## reaction Ni(cyclo[C(CHCH3)CHCHCHCH])* → Ni* + cyclo[C(CHCH3)CHCHCHCH]* on Ni-terminated δ-Ni2Si(100) (axes b < a < c)
r2SCAN+rVV10//rev-vdW-DF2 results
remark: the same calculation in rev-vdW-DF2 missed its lab check
activation barrier from the adsorbed reactant: 1.02 eV

## conversion of Ta(CH3C(CH2)CH3)Br4* to TaBr4* plus CH3C(CH2)CH3* on the Al3Ta(110) slab terminated by aluminum
RPBE//rev-vdW-DF2 results
remark: this method puts whole depositions too far uphill
reaction energy (each species adsorbed separately): -1.32 eV